Relaxed structures from a DFT study of these cases:
- a 2-atom Ti cluster on bare β-Si3N4(0001)
- a single Ti adatom on bare β-Si3N4(0001)
- a 3-atom Ti cluster on bare β-Si3N4(0001)

They can include metastable forms and reference structures, such as a clean host or a free molecule. Learned potentials proposed many of the starting structures, and made any amorphous part.

A slab (H18N60Si45Ti), relaxed in r2SCAN+rVV10 with the first 60 atoms held:
124
Lattice="13.1581 0 0 -6.5791 11.3953 0 0 0 25.8" pbc="T T F"
H 10.907 0.976 2
H 6.859 1.36 2
H 1.971 1.461 2
H 4.328 4.775 2
H 0.28 5.159 2
H 8.55 5.26 2
H -2.251 8.573 2
H 6.859 8.957 2
H 1.971 9.058 2
H 4.547 1.866 2.36
H -0.658 2.726 2.36
H 9.269 3.005 2.36
H -2.032 5.664 2.36
H 5.922 6.525 2.36
H 2.69 6.803 2.36
H 4.547 9.463 2.36
H -0.657 10.323 2.36
H -3.889 10.601 2.36
N 8.772 0 3.197
Si 10.487 0.212 3.197
Si 7.731 1.379 3.197
Si 1.52 2.207 3.197
N -0.204 2.392 3.197
N 4.609 2.426 3.197
N 8.752 2.779 3.197
N 2.193 3.798 3.197
Si 3.908 4.011 3.197
Si 1.152 5.177 3.197
Si 8.099 6.006 3.197
N -1.97 6.225 3.197
N 6.376 6.19 3.197
N 2.173 6.577 3.197
N -4.386 7.597 3.197
Si -2.672 7.809 3.197
Si 7.731 8.975 3.197
Si 1.52 9.804 3.197
N -0.204 9.989 3.197
N 4.609 10.023 3.197
N -4.406 10.375 3.197
N 4.386 0 4.649
N 10.985 1.02 4.649
N 1.97 1.372 4.649
N 6.782 1.406 4.649
Si 5.059 1.591 4.649
Si -1.152 2.42 4.649
Si 9.251 3.586 4.649
N -2.193 3.798 4.649
N 4.406 4.818 4.649
N 0.203 5.205 4.649
N 8.549 5.171 4.649
Si -1.52 5.39 4.649
Si 5.427 6.218 4.649
Si 2.672 7.384 4.649
N 4.386 7.597 4.649
N -2.173 8.617 4.649
N 1.97 8.969 4.649
N 6.782 9.003 4.649
Si 5.059 9.188 4.649
Si -1.152 10.017 4.649
Si -3.908 11.183 4.649
Si 10.486 0.195 6.069
Si 7.736 1.388 6.094
Si 1.5 2.198 6.088
N -0.227 2.336 6.107
N 4.634 2.412 6.104
N 8.761 2.788 6.09
N 2.173 3.795 6.11
Si 3.898 3.978 6.075
Si 1.168 5.209 6.083
Si 8.083 6.016 6.093
N -1.912 6.217 6.122
N 6.373 6.208 6.093
N 2.156 6.631 6.116
N -4.367 7.6 6.128
Si -2.64 7.787 6.086
Si 7.75 8.996 6.073
Si 1.47 9.789 6.083
N -0.256 9.947 6.135
N 4.656 10.034 6.106
N -4.426 10.421 6.119
N 2.178 11.381 6.13
N 4.304 4.904 7.419
N 10.863 1.066 7.539
Si 9.334 3.653 7.486
N 8.542 5.19 7.549
Si 5.381 6.239 7.537
N 6.793 8.881 7.532
N 4.37 0.017 7.648
N 2.045 1.448 7.575
N 6.805 1.366 7.566
Si 5.057 1.607 7.611
Si -1.135 2.391 7.63
N -2.139 3.807 7.567
N 0.274 5.165 7.58
Si 2.68 7.404 7.643
N 4.389 7.637 7.577
N -2.275 8.602 7.592
N 2.002 9.027 7.566
Si 5.079 9.205 7.621
Si -1.452 5.397 7.652
Si -1.2 10 7.674
Si -3.931 11.198 7.658
Si 1.374 2.434 8.809
Si 1.455 5.214 8.826
Si -2.84 7.498 8.786
Si 7.929 8.964 8.783
Si 1.34 9.973 8.806
Si 3.858 11.39 8.775
N 4.795 2.635 8.944
N 8.771 2.826 8.894
Si 7.773 1.442 8.973
N -0.221 2.332 9.021
Si 7.824 5.824 9.022
N 6.145 5.851 9.026
N -1.991 6.164 9.046
N 4.642 10.02 9.028
N -4.4 10.315 9.019
N 2.281 6.581 9.054
N -0.238 10.041 9.059
Ti 4.311 4.276 9.175
N 8.773 0.029 9.277
N 8.631 7.454 9.259
N 2.216 3.801 9.36
Si 7.878 3.581 10.153

A slab (H18N60Si45Ti), relaxed in PBEsol with the first 60 atoms held:
124
Lattice="13.1581 0 0 -6.5791 11.3953 0 0 0 25.8" pbc="T T F"
H 10.907 0.976 2
H 6.859 1.36 2
H 1.971 1.461 2
H 4.328 4.775 2
H 0.28 5.159 2
H 8.55 5.26 2
H -2.251 8.573 2
H 6.859 8.957 2
H 1.971 9.058 2
H 4.547 1.866 2.36
H -0.658 2.726 2.36
H 9.269 3.005 2.36
H -2.032 5.664 2.36
H 5.922 6.525 2.36
H 2.69 6.803 2.36
H 4.547 9.463 2.36
H -0.657 10.323 2.36
H -3.889 10.601 2.36
N 8.772 0 3.197
Si 10.487 0.212 3.197
Si 7.731 1.379 3.197
Si 1.52 2.207 3.197
N -0.204 2.392 3.197
N 4.609 2.426 3.197
N 8.752 2.779 3.197
N 2.193 3.798 3.197
Si 3.908 4.011 3.197
Si 1.152 5.177 3.197
Si 8.099 6.006 3.197
N -1.97 6.225 3.197
N 6.376 6.19 3.197
N 2.173 6.577 3.197
N -4.386 7.597 3.197
Si -2.672 7.809 3.197
Si 7.731 8.975 3.197
Si 1.52 9.804 3.197
N -0.204 9.989 3.197
N 4.609 10.023 3.197
N -4.406 10.375 3.197
N 4.386 0 4.649
N 10.985 1.02 4.649
N 1.97 1.372 4.649
N 6.782 1.406 4.649
Si 5.059 1.591 4.649
Si -1.152 2.42 4.649
Si 9.251 3.586 4.649
N -2.193 3.798 4.649
N 4.406 4.818 4.649
N 0.203 5.205 4.649
N 8.549 5.171 4.649
Si -1.52 5.39 4.649
Si 5.427 6.218 4.649
Si 2.672 7.384 4.649
N 4.386 7.597 4.649
N -2.173 8.617 4.649
N 1.97 8.969 4.649
N 6.782 9.003 4.649
Si 5.059 9.188 4.649
Si -1.152 10.017 4.649
Si -3.908 11.183 4.649
Si 10.486 0.203 6.078
Si 7.731 1.385 6.102
Si 1.502 2.192 6.096
N -0.225 2.335 6.113
N 4.633 2.415 6.107
N 8.759 2.787 6.096
N 2.169 3.793 6.119
Si 3.895 3.982 6.08
Si 1.162 5.207 6.092
Si 8.089 6.011 6.104
N -1.907 6.218 6.13
N 6.375 6.205 6.099
N 2.151 6.632 6.122
N -4.364 7.599 6.144
Si -2.635 7.792 6.095
Si 7.747 8.992 6.08
Si 1.473 9.786 6.091
N -0.256 9.944 6.142
N 4.655 10.038 6.111
N -4.427 10.419 6.124
N 2.18 11.38 6.146
N 4.292 4.912 7.43
Si 9.332 3.64 7.504
Si 5.383 6.246 7.547
N 6.784 8.87 7.539
N 10.864 1.079 7.551
N 2.059 1.444 7.583
N 6.794 1.352 7.569
Si 5.048 1.613 7.62
Si -1.123 2.399 7.643
N -2.137 3.809 7.583
N 0.273 5.163 7.596
N 8.544 5.187 7.566
N 4.385 7.641 7.584
N -2.272 8.61 7.604
N 2.005 9.022 7.577
Si 5.07 9.213 7.63
N 4.369 0.017 7.66
Si -1.458 5.404 7.669
Si 2.678 7.393 7.654
Si -1.191 10.008 7.684
Si -3.931 11.185 7.667
Si 1.391 2.444 8.813
Si 1.472 5.206 8.836
Si -2.857 7.498 8.791
Si 7.925 8.958 8.793
Si 1.348 9.979 8.818
Si 3.856 11.394 8.786
N 8.751 2.821 8.915
Si 7.75 1.428 8.991
N -0.21 2.348 9.045
N 4.812 2.655 8.952
N 6.129 5.838 9.047
Si 7.816 5.818 9.04
N -4.392 10.309 9.044
N -2.002 6.162 9.074
N 2.289 6.586 9.085
N 4.643 10.017 9.053
N -0.237 10.066 9.085
Ti 4.326 4.298 9.187
N 8.777 0.03 9.311
N 8.616 7.446 9.289
N 2.25 3.799 9.384
Si 7.806 3.579 10.148

A slab (H18N60Si45Ti), relaxed in rev-vdW-DF2 with the first 60 atoms held:
124
Lattice="13.1581 0 0 -6.5791 11.3953 0 0 0 25.8" pbc="T T F"
H 10.907 0.976 2
H 6.859 1.36 2
H 1.971 1.461 2
H 4.328 4.775 2
H 0.28 5.159 2
H 8.55 5.26 2
H -2.251 8.573 2
H 6.859 8.957 2
H 1.971 9.058 2
H 4.547 1.866 2.36
H -0.658 2.726 2.36
H 9.269 3.005 2.36
H -2.032 5.664 2.36
H 5.922 6.525 2.36
H 2.69 6.803 2.36
H 4.547 9.463 2.36
H -0.657 10.323 2.36
H -3.889 10.601 2.36
N 8.772 0 3.197
Si 10.487 0.212 3.197
Si 7.731 1.379 3.197
Si 1.52 2.207 3.197
N -0.204 2.392 3.197
N 4.609 2.426 3.197
N 8.752 2.779 3.197
N 2.193 3.798 3.197
Si 3.908 4.011 3.197
Si 1.152 5.177 3.197
Si 8.099 6.006 3.197
N -1.97 6.225 3.197
N 6.376 6.19 3.197
N 2.173 6.577 3.197
N -4.386 7.597 3.197
Si -2.672 7.809 3.197
Si 7.731 8.975 3.197
Si 1.52 9.804 3.197
N -0.204 9.989 3.197
N 4.609 10.023 3.197
N -4.406 10.375 3.197
N 4.386 0 4.649
N 10.985 1.02 4.649
N 1.97 1.372 4.649
N 6.782 1.406 4.649
Si 5.059 1.591 4.649
Si -1.152 2.42 4.649
Si 9.251 3.586 4.649
N -2.193 3.798 4.649
N 4.406 4.818 4.649
N 0.203 5.205 4.649
N 8.549 5.171 4.649
Si -1.52 5.39 4.649
Si 5.427 6.218 4.649
Si 2.672 7.384 4.649
N 4.386 7.597 4.649
N -2.173 8.617 4.649
N 1.97 8.969 4.649
N 6.782 9.003 4.649
Si 5.059 9.188 4.649
Si -1.152 10.017 4.649
Si -3.908 11.183 4.649
Si 10.487 0.2 6.083
Si 7.731 1.388 6.107
Si 1.502 2.195 6.101
N -0.228 2.335 6.12
N 4.637 2.414 6.115
N 8.759 2.79 6.102
N 2.172 3.795 6.119
Si 3.899 3.983 6.087
Si 1.163 5.209 6.097
Si 8.087 6.009 6.109
N -1.908 6.215 6.136
N 6.371 6.202 6.106
N 2.154 6.633 6.127
N -4.364 7.598 6.142
Si -2.635 7.79 6.101
Si 7.748 8.993 6.086
Si 1.472 9.786 6.097
N -0.257 9.946 6.147
N 4.658 10.035 6.118
N -4.427 10.423 6.132
N 2.178 11.38 6.144
N 4.295 4.904 7.447
Si 9.325 3.643 7.516
N 10.864 1.068 7.562
N 2.049 1.449 7.596
N 6.802 1.36 7.585
Si 5.053 1.613 7.634
N -2.141 3.807 7.592
N 0.275 5.162 7.606
N 8.54 5.19 7.577
Si 5.387 6.239 7.562
N 4.387 7.638 7.594
N -2.272 8.605 7.615
N 6.793 8.878 7.553
N 2.003 9.025 7.587
Si 5.078 9.21 7.641
N 4.37 0.017 7.667
Si -1.129 2.391 7.653
Si -1.455 5.402 7.678
Si 2.677 7.397 7.664
Si -1.194 10.003 7.694
Si -3.934 11.194 7.679
Si 10.45 0.004 8.821
Si 1.381 2.429 8.849
Si -2.837 7.508 8.829
Si 7.917 8.97 8.828
N 8.758 2.824 8.94
Si 1.451 5.215 8.871
Si 1.35 9.96 8.852
Si 7.755 1.431 9.012
N 4.806 2.64 8.979
N -0.224 2.335 9.063
N 6.138 5.85 9.067
Si 7.826 5.819 9.066
N -1.996 6.156 9.091
N 2.286 6.59 9.099
N 4.647 10.01 9.07
N -0.24 10.061 9.099
N -4.392 10.321 9.063
Ti 4.321 4.29 9.216
N 8.779 0.025 9.324
N 8.628 7.457 9.305
N 2.23 3.8 9.406
Si 7.885 3.588 10.227

A slab (H18N60Si45Ti2, net moment 2 μB), relaxed in r2SCAN+rVV10 with the first 60 atoms held:
125
Lattice="13.1581 0 0 -6.5791 11.3953 0 0 0 25.8" pbc="T T F"
H 10.907 0.976 2
H 6.859 1.36 2
H 1.971 1.461 2
H 4.328 4.775 2
H 0.28 5.159 2
H 8.55 5.26 2
H -2.251 8.573 2
H 6.859 8.957 2
H 1.971 9.058 2
H 4.547 1.866 2.36
H -0.658 2.726 2.36
H 9.269 3.005 2.36
H -2.032 5.664 2.36
H 5.922 6.525 2.36
H 2.69 6.803 2.36
H 4.547 9.463 2.36
H -0.657 10.323 2.36
H -3.889 10.601 2.36
N 8.772 0 3.197
Si 10.487 0.212 3.197
Si 7.731 1.379 3.197
Si 1.52 2.207 3.197
N -0.204 2.392 3.197
N 4.609 2.426 3.197
N 8.752 2.779 3.197
N 2.193 3.798 3.197
Si 3.908 4.011 3.197
Si 1.152 5.177 3.197
Si 8.099 6.006 3.197
N -1.97 6.225 3.197
N 6.376 6.19 3.197
N 2.173 6.577 3.197
N -4.386 7.597 3.197
Si -2.672 7.809 3.197
Si 7.731 8.975 3.197
Si 1.52 9.804 3.197
N -0.204 9.989 3.197
N 4.609 10.023 3.197
N -4.406 10.375 3.197
N 4.386 0 4.649
N 10.985 1.02 4.649
N 1.97 1.372 4.649
N 6.782 1.406 4.649
Si 5.059 1.591 4.649
Si -1.152 2.42 4.649
Si 9.251 3.586 4.649
N -2.193 3.798 4.649
N 4.406 4.818 4.649
N 0.203 5.205 4.649
N 8.549 5.171 4.649
Si -1.52 5.39 4.649
Si 5.427 6.218 4.649
Si 2.672 7.384 4.649
N 4.386 7.597 4.649
N -2.173 8.617 4.649
N 1.97 8.969 4.649
N 6.782 9.003 4.649
Si 5.059 9.188 4.649
Si -1.152 10.017 4.649
Si -3.908 11.183 4.649
N 6.409 6.303 6.026
Si 7.797 8.905 6.015
Si 10.451 0.184 6.08
Si 7.749 1.385 6.062
Si 1.55 2.261 6.104
N -0.202 2.441 6.12
N 4.645 2.405 6.133
N 8.772 2.792 6.126
Si 8.091 5.978 6.11
N -1.971 6.194 6.105
N 2.155 6.635 6.115
N -4.343 7.533 6.098
Si -2.653 7.776 6.067
Si 1.475 9.779 6.1
N -0.25 9.909 6.128
N 4.622 10.024 6.117
N -4.391 10.332 6.061
N 2.173 11.374 6.098
N 2.207 3.863 6.209
Si 3.951 4.016 6.165
Si 1.122 5.232 6.164
N 2.08 1.382 7.432
N 6.813 8.815 7.374
N 10.965 0.98 7.518
N 6.815 1.261 7.498
N 4.626 4.852 7.513
Si 5.477 6.335 7.451
N -2.417 8.702 7.518
Si 5.156 9.168 7.526
Si -3.877 11.179 7.481
Si 5.096 1.53 7.617
Si -1.165 2.43 7.564
N 8.315 5.148 7.615
N 0.142 5.296 7.624
Si 2.641 7.416 7.591
N 4.364 7.661 7.642
N 2.014 9.035 7.603
Si 9.178 3.618 7.673
N 10.935 3.775 7.737
Si -1.613 5.439 7.671
Si -1.192 9.926 7.661
N -2.188 11.355 7.661
Si 11.9 0.278 8.732
Ti 6.479 3.942 8.683
Si -3.08 7.72 8.747
Si 7.947 1.275 8.818
N -0.259 1.614 8.935
N -2.367 6.285 8.92
N 2.327 6.394 8.931
Si 7.448 9.381 8.852
Si 1.259 9.979 8.852
N -4.831 10.828 8.926
N 5.028 2.519 9.012
N 8.366 2.865 8.972
N 6.149 6.12 9.022
N -0.314 9.707 9.047
N 5.565 10.057 9.03
Si 1.478 1.277 9.059
Si 0.836 5.527 9.265
Si 7.887 6.102 9.326
N 8.455 7.937 9.293
Ti 4.068 5.624 9.447
N 2.05 11.319 9.427
Si 3.648 3.111 9.864
N 2.339 2.163 10.135

A slab (H18N60Si45Ti2, net moment 2 μB), relaxed in r2SCAN+rVV10 with the first 60 atoms held:
125
Lattice="13.1581 0 0 -6.5791 11.3953 0 0 0 25.8" pbc="T T F"
H 10.907 0.976 2
H 6.859 1.36 2
H 1.971 1.461 2
H 4.328 4.775 2
H 0.28 5.159 2
H 8.55 5.26 2
H -2.251 8.573 2
H 6.859 8.957 2
H 1.971 9.058 2
H 4.547 1.866 2.36
H -0.658 2.726 2.36
H 9.269 3.005 2.36
H -2.032 5.664 2.36
H 5.922 6.525 2.36
H 2.69 6.803 2.36
H 4.547 9.463 2.36
H -0.657 10.323 2.36
H -3.889 10.601 2.36
N 8.772 0 3.197
Si 10.487 0.212 3.197
Si 7.731 1.379 3.197
Si 1.52 2.207 3.197
N -0.204 2.392 3.197
N 4.609 2.426 3.197
N 8.752 2.779 3.197
N 2.193 3.798 3.197
Si 3.908 4.011 3.197
Si 1.152 5.177 3.197
Si 8.099 6.006 3.197
N -1.97 6.225 3.197
N 6.376 6.19 3.197
N 2.173 6.577 3.197
N -4.386 7.597 3.197
Si -2.672 7.809 3.197
Si 7.731 8.975 3.197
Si 1.52 9.804 3.197
N -0.204 9.989 3.197
N 4.609 10.023 3.197
N -4.406 10.375 3.197
N 4.386 0 4.649
N 10.985 1.02 4.649
N 1.97 1.372 4.649
N 6.782 1.406 4.649
Si 5.059 1.591 4.649
Si -1.152 2.42 4.649
Si 9.251 3.586 4.649
N -2.193 3.798 4.649
N 4.406 4.818 4.649
N 0.203 5.205 4.649
N 8.549 5.171 4.649
Si -1.52 5.39 4.649
Si 5.427 6.218 4.649
Si 2.672 7.384 4.649
N 4.386 7.597 4.649
N -2.173 8.617 4.649
N 1.97 8.969 4.649
N 6.782 9.003 4.649
Si 5.059 9.188 4.649
Si -1.152 10.017 4.649
Si -3.908 11.183 4.649
Si 10.462 0.194 6.067
Si 7.725 1.403 6.119
Si 1.496 2.203 6.088
N -0.228 2.342 6.109
N 4.608 2.415 6.097
N 8.778 2.775 6.09
N 2.166 3.804 6.126
Si 3.89 3.989 6.069
Si 1.164 5.215 6.082
Si 8.09 6.001 6.096
N -1.922 6.214 6.119
N 6.388 6.228 6.075
N 2.168 6.624 6.116
N -4.356 7.587 6.137
Si -2.636 7.79 6.087
Si 7.759 8.983 6.068
Si 1.47 9.769 6.096
N -0.255 9.953 6.135
N 4.645 10.033 6.105
N -4.418 10.413 6.116
N 2.151 11.369 6.157
N 4.337 4.944 7.376
N 10.841 1.064 7.524
Si 9.322 3.595 7.534
N 8.473 5.122 7.537
Si 5.431 6.254 7.528
N 6.811 8.883 7.526
N 2.033 1.446 7.571
N 6.8 1.531 7.595
Si 5.018 1.618 7.616
Si -1.16 2.371 7.621
N -2.151 3.795 7.579
N 0.241 5.187 7.571
Si -1.492 5.389 7.641
Si 2.733 7.363 7.637
N 4.433 7.644 7.612
N -2.261 8.62 7.587
N 2.004 8.969 7.585
Si 5.103 9.227 7.623
N 4.368 0.027 7.659
Si -1.187 10.015 7.671
Si -3.936 11.201 7.652
Si 1.311 2.351 8.832
Ti 6.592 3.551 8.755
Si 1.382 5.143 8.824
Si -2.826 7.54 8.792
Si 7.94 9.003 8.779
Si 1.378 9.98 8.803
Si 3.874 11.391 8.779
N 4.796 2.779 8.868
N -0.281 2.258 9.029
N 8.699 2.868 8.973
N 6.236 5.725 8.966
N -2.025 6.169 9.028
N 2.427 6.382 9.007
N 4.708 10.047 9.028
N -0.206 10.06 9.031
N -4.418 10.368 9.03
Si 7.976 5.814 9.132
Si 7.674 1.395 9.239
Ti 4.05 4.498 9.185
N 8.66 7.517 9.252
N 2.235 11.393 9.279
N 2.105 3.733 9.399
Si 8.64 3.886 10.523

A slab (H18N60Si45Ti2, net moment 2 μB), relaxed in PBEsol with the first 60 atoms held:
125
Lattice="13.1581 0 0 -6.5791 11.3953 0 0 0 25.8" pbc="T T F"
H 10.907 0.976 2
H 6.859 1.36 2
H 1.971 1.461 2
H 4.328 4.775 2
H 0.28 5.159 2
H 8.55 5.26 2
H -2.251 8.573 2
H 6.859 8.957 2
H 1.971 9.058 2
H 4.547 1.866 2.36
H -0.658 2.726 2.36
H 9.269 3.005 2.36
H -2.032 5.664 2.36
H 5.922 6.525 2.36
H 2.69 6.803 2.36
H 4.547 9.463 2.36
H -0.657 10.323 2.36
H -3.889 10.601 2.36
N 8.772 0 3.197
Si 10.487 0.212 3.197
Si 7.731 1.379 3.197
Si 1.52 2.207 3.197
N -0.204 2.392 3.197
N 4.609 2.426 3.197
N 8.752 2.779 3.197
N 2.193 3.798 3.197
Si 3.908 4.011 3.197
Si 1.152 5.177 3.197
Si 8.099 6.006 3.197
N -1.97 6.225 3.197
N 6.376 6.19 3.197
N 2.173 6.577 3.197
N -4.386 7.597 3.197
Si -2.672 7.809 3.197
Si 7.731 8.975 3.197
Si 1.52 9.804 3.197
N -0.204 9.989 3.197
N 4.609 10.023 3.197
N -4.406 10.375 3.197
N 4.386 0 4.649
N 10.985 1.02 4.649
N 1.97 1.372 4.649
N 6.782 1.406 4.649
Si 5.059 1.591 4.649
Si -1.152 2.42 4.649
Si 9.251 3.586 4.649
N -2.193 3.798 4.649
N 4.406 4.818 4.649
N 0.203 5.205 4.649
N 8.549 5.171 4.649
Si -1.52 5.39 4.649
Si 5.427 6.218 4.649
Si 2.672 7.384 4.649
N 4.386 7.597 4.649
N -2.173 8.617 4.649
N 1.97 8.969 4.649
N 6.782 9.003 4.649
Si 5.059 9.188 4.649
Si -1.152 10.017 4.649
Si -3.908 11.183 4.649
Si 10.461 0.203 6.076
Si 7.719 1.4 6.127
Si 1.5 2.2 6.095
N -0.226 2.341 6.113
N 4.607 2.419 6.1
N 8.781 2.77 6.094
N 2.162 3.804 6.137
Si 3.886 3.994 6.072
Si 1.157 5.216 6.093
Si 8.092 5.99 6.11
N -1.917 6.215 6.127
N 6.389 6.231 6.08
N 2.164 6.626 6.123
Si -2.63 7.795 6.099
Si 7.757 8.976 6.076
Si 1.472 9.764 6.106
N -0.256 9.953 6.142
N 4.645 10.04 6.108
N -4.416 10.408 6.121
N -4.352 7.579 6.163
N 2.15 11.367 6.175
N 4.318 4.961 7.38
N 10.843 1.08 7.535
Si 5.429 6.265 7.535
N 6.801 8.876 7.53
N 2.047 1.441 7.576
N 6.795 1.539 7.605
Si 5.013 1.632 7.628
Si -1.143 2.381 7.633
Si 9.326 3.575 7.551
N -2.146 3.798 7.589
N 8.44 5.093 7.561
N 0.243 5.191 7.593
Si 2.735 7.354 7.65
N 4.431 7.655 7.62
N -2.258 8.629 7.603
N 2.005 8.964 7.596
Si 5.095 9.241 7.632
N 4.369 0.032 7.672
Si -1.496 5.397 7.658
Si -1.178 10.027 7.683
Si -3.933 11.19 7.66
Ti 6.625 3.585 8.705
Si 10.452 0.005 8.792
Si 1.336 2.361 8.839
Si 1.413 5.131 8.834
Si -2.855 7.542 8.8
Si 7.931 9.001 8.789
Si 1.39 9.994 8.813
N 4.815 2.814 8.869
N 8.691 2.849 8.989
N 6.206 5.703 8.984
N 2.45 6.385 9.038
N -0.264 2.283 9.052
N -2.059 6.16 9.051
N -0.2 10.102 9.055
N 4.716 10.052 9.054
N -4.41 10.364 9.054
Ti 4.095 4.521 9.193
Si 7.961 5.795 9.169
N 8.819 0.008 9.319
Si 7.642 1.386 9.264
N 8.632 7.509 9.288
N 2.161 3.728 9.416
Si 8.569 3.84 10.554

A slab (H18N60Si45Ti2, net moment 2 μB), relaxed in rev-vdW-DF2 with the first 60 atoms held:
125
Lattice="13.1581 0 0 -6.5791 11.3953 0 0 0 25.8" pbc="T T F"
H 10.907 0.976 2
H 6.859 1.36 2
H 1.971 1.461 2
H 4.328 4.775 2
H 0.28 5.159 2
H 8.55 5.26 2
H -2.251 8.573 2
H 6.859 8.957 2
H 1.971 9.058 2
H 4.547 1.866 2.36
H -0.658 2.726 2.36
H 9.269 3.005 2.36
H -2.032 5.664 2.36
H 5.922 6.525 2.36
H 2.69 6.803 2.36
H 4.547 9.463 2.36
H -0.657 10.323 2.36
H -3.889 10.601 2.36
N 8.772 0 3.197
Si 10.487 0.212 3.197
Si 7.731 1.379 3.197
Si 1.52 2.207 3.197
N -0.204 2.392 3.197
N 4.609 2.426 3.197
N 8.752 2.779 3.197
N 2.193 3.798 3.197
Si 3.908 4.011 3.197
Si 1.152 5.177 3.197
Si 8.099 6.006 3.197
N -1.97 6.225 3.197
N 6.376 6.19 3.197
N 2.173 6.577 3.197
N -4.386 7.597 3.197
Si -2.672 7.809 3.197
Si 7.731 8.975 3.197
Si 1.52 9.804 3.197
N -0.204 9.989 3.197
N 4.609 10.023 3.197
N -4.406 10.375 3.197
N 4.386 0 4.649
N 10.985 1.02 4.649
N 1.97 1.372 4.649
N 6.782 1.406 4.649
Si 5.059 1.591 4.649
Si -1.152 2.42 4.649
Si 9.251 3.586 4.649
N -2.193 3.798 4.649
N 4.406 4.818 4.649
N 0.203 5.205 4.649
N 8.549 5.171 4.649
Si -1.52 5.39 4.649
Si 5.427 6.218 4.649
Si 2.672 7.384 4.649
N 4.386 7.597 4.649
N -2.173 8.617 4.649
N 1.97 8.969 4.649
N 6.782 9.003 4.649
Si 5.059 9.188 4.649
Si -1.152 10.017 4.649
Si -3.908 11.183 4.649
Si 10.462 0.201 6.082
Si 7.718 1.402 6.134
Si 1.499 2.201 6.101
N -0.229 2.341 6.121
N 4.609 2.417 6.107
N 8.779 2.773 6.101
N 2.166 3.805 6.138
Si 3.892 3.995 6.081
Si 1.159 5.216 6.097
Si 8.091 5.99 6.114
N -1.919 6.213 6.133
N 6.386 6.229 6.086
N 2.167 6.626 6.128
Si -2.632 7.794 6.103
Si 7.757 8.978 6.082
Si 1.472 9.765 6.111
N -0.257 9.954 6.147
N 4.648 10.037 6.115
N -4.417 10.412 6.128
N -4.354 7.58 6.158
N 2.15 11.369 6.173
N 4.33 4.948 7.402
N 10.841 1.069 7.547
Si 5.432 6.262 7.549
N 6.81 8.88 7.545
N 2.039 1.448 7.59
N 6.799 1.536 7.62
Si 5.017 1.628 7.639
Si -1.15 2.373 7.644
Si 9.321 3.577 7.562
N -2.149 3.796 7.6
N 8.446 5.103 7.572
N 0.244 5.19 7.601
N 4.43 7.652 7.628
N -2.258 8.624 7.61
N 2.002 8.967 7.605
Si 5.101 9.237 7.643
N 4.369 0.029 7.68
Si -1.493 5.394 7.667
Si 2.73 7.36 7.659
Si -1.179 10.02 7.693
Si -3.937 11.198 7.672
Ti 6.621 3.585 8.747
Si 10.463 0.006 8.824
Si -2.829 7.554 8.836
Si 7.923 9.015 8.823
Si 1.387 9.971 8.848
Si 1.326 2.346 8.874
N 4.8 2.795 8.895
Si 1.388 5.145 8.869
N 8.696 2.857 9.015
N 6.22 5.723 9.004
N -0.279 2.272 9.07
N -2.046 6.159 9.069
N 2.437 6.394 9.053
N 4.721 10.044 9.071
N -0.207 10.079 9.074
N -4.411 10.378 9.073
Ti 4.082 4.507 9.227
Si 7.974 5.812 9.186
Si 7.644 1.383 9.296
N 8.649 7.524 9.303
N 2.241 11.391 9.329
N 2.135 3.732 9.44
Si 8.652 3.88 10.574
